DFT results

Crystal; Symmetry; Theory; Volume [Å³/atom]
Cu₈GaSi₂; #71; GGA-PBEsol; 12.2